## hcp Pd
TPSS results
remark: doubtful
density of electronic states g(E) within roughly 0.4 eV on either side of the Fermi level: 1.673 states/eV per atom

## orthorhombic SrF$_2$(001) surface, d$_{slab}$ = 11.1 Å
PBE0@PBE results
valence band maximum below the vacuum level: 9.44 eV
experimental value: SrF2 (Fm-3m): ionisation energy = 10.96 eV (printed as work function, Fermi energy plus half the gap)

## Hf2CN (space group P4/mmm), Cl substituting for N, 1 in 8
DFT-PBE results
a: 3.281 Å
lattice parameter c: 4.628 Å
mean dopant–neighbour distance over the 6 closest atoms: 2.524 Å
atomic volume change ΔΩ/Ω$_0$: 3.030 %

## Sc$_2$GaAlO$_6$ (space group #8), Mg replacing Sc (Mg$_{\mathrm{Sc}}$) (4-fold site), doped with 12.5% magnesium
DFT-r2SCAN results
total spin moment m$_s$ of the cell: 1 μB
maximum local spin moment: 0.707 μB

## hexagonal La$_2$O$_3$
DFT-PBE results
theoretical lowest direct band-gap energy E$_{dir}$: 3.974 eV
experimental value: La2O3 (C-form, Ia-3): optical gap = 5.6 eV (film, onset of strong absorption, UV absorption edge)

## Ga$_8$Se$_5$S$_3$, 2D sheet
HSE06@PBE results
theoretical largest energy gap near the Fermi level: 3.113 eV
theoretical occupied-unoccupied gap: 3.113 eV

## HfWNi4, (100) film, about 8 Å thick ({001} on the underlying tetragonal axes)
DFT-PBEsol results
density of electronic states g(E) within roughly 0.2 eV on either side of the Fermi level: 0.927 states/eV per atom

## w-BN(10$\bar{1}$0) surface, d$_{slab}$ = 13.2 Å
DFT-PBE results
remark: doubtful: it includes the strain energy of another functional's geometry
surface energy per unit area: 1.97 J/m²

## CuAgBr2 (space group P-4m2), neutral Br vacancy, 32-atom cell
DFT-r2SCAN results
theoretical largest energy gap near the Fermi level: 1.782 eV
theoretical occupied-unoccupied gap: 0.000 eV

## TiAl4 (space group C2/m), (100) surface, 3.6 Å film
DFT-PBE results
WF: 4.42 eV

## Si$_5$Ge$_2$C (space group #111)
DFT-PBE results
remark: doubtful: it includes the strain energy of another functional's geometry
alloy formation enthalpy from the P$\bar{4}$3m parent compounds Si$_5$Ge$_3$ and Si$_5$C$_3$: 138.6 meV atom⁻¹

## CdGeN$_2$, (11$\bar{2}$0)-cut slab, slab thickness of about 8 Å, indexed in the ordered cell, Cd atoms nearest the surface replaced with Pb
HSEsol results
theoretical lowest direct band-gap energy E$_{dir}$: 1.447 eV